Calculated properties

Q: What does r²SCAN+rVV10 give for Cu5O4Y (space group #15)?
A: The atomic volume is 13 Å³ per atom.

Q: What does r²SCAN give for Th2HfO6 (space group Pbcn)?
A: The atomic volume is 14 Å³ per atom.

Task: estimate the r²SCAN+rVV10 result for CCu2Se3 (space group #2).
Answer: atomic volume 19 Å³ per atom

Q: What does r²SCAN give for Fe3CoIr2 (space group Cmmm)?
A: The atomic volume is 13 Å³ per atom.

Q: What does r²SCAN give for Cu2Se4Sr3 (space group #12) (spin-paired calculation)?
A: The atomic volume is 25 Å³ per atom.

Q: What does r²SCAN give for Al2Ni3O8 (space group #12)?
A: The atomic volume is 9 Å³ per atom.

Task: estimate the r²SCAN result for Al5InMn3 (space group #129).
Answer: atomic volume 15 Å³ per atom

Q: What does r²SCAN+rVV10 give for Br3Mg2PSn (space group #11)?
A: The atomic volume is 27 Å³ per atom.

Q: What does r²SCAN give for CdHoLiP2 (space group #129)?
A: The atomic volume is 20 Å³ per atom.

Q: What does r²SCAN+rVV10 give for MoNi2P3Zn (space group #11)?
A: The atomic volume is 14 Å³ per atom.

Q: What does r²SCAN give for rhombohedral sodium azide?
A: The atomic volume is 14 Å³ per atom.

Task: estimate the r²SCAN result for InMnSi (space group #2).
Answer: atomic volume 17 Å³ per atom